PtAl5 [P-3m1], on the lattice of NiAl5
functional: DFT-PBEsol
calculated band gap: 0.0 eV

GaB3N2P2, nanosheet, +2% uniaxial strain in its plane, at right angles to a shortest lattice vector, other dimensions held
functional: GW (G0W0 from r2SCAN)
calculated band gap: 3.3 eV

Li2ZnGeS4 [Aem2]
functional: DFT-PBEsol
calculated band gap: 2.6 eV
experiment: Li2ZnGeS4 (β, monoclinic, Pc): band gap 3.49 eV

La4PdAg3 [Pmm2], -1.5% biaxial strain in the (001) plane
functional: vdW-DF2
calculated band gap: 0.0 eV

C24H20Si [P-42_1c], -1% biaxial strain in the (110) plane
functional: r2SCAN+D3(BJ)
remark: doubtful: the cell isn't fully relaxed
calculated band gap: 4.2 eV

LaAu2 [Cmmm]
functional: BEEF-vdW
calculated band gap: 0.0 eV

In3PAsSb [Pm], -2% biaxial strain in the (001) plane
functional: mBJ
calculated band gap: 0.2 eV

PtBr2I2 [Cmmm]
functional: r2SCAN+D3(BJ)
calculated band gap: 0.4 eV

Al4SnSb2Se [I-42m], on the lattice of Ga4SnSb2Se
functional: HSE12s
calculated band gap: 1.5 eV

Zr2Ti2C3 [C2/m], +3% shear strain between [001] and [010]
functional: SCAN+rVV10
calculated band gap: 0.0 eV

ScCr4C4 [I4/m]
functional: DFT-PBEsol
calculated band gap: 0.0 eV

ZnN3 [P2_1/c], on the lattice of HgN3
functional: v2-sregTM
remark: doubtful: a control may not isolate what it is meant to, or may not be quite as described
calculated band gap: 2.6 eV

Pt2NiAl3 [P-4m2]
functional: PBEsol+DMFT
calculated band gap: 0.0 eV

Ti3Au3Zn3Al2Ga [P-1]
functional: DFT-HSE06
calculated band gap: 0.0 eV

C3BrN [P2_1/m], at 8 GPa
functional: r2SCAN+D3(BJ)
calculated band gap: 2.7 eV

Cd3SSe2 [P3m1]
functional: DFT-r2SCAN
calculated band gap: 1.1 eV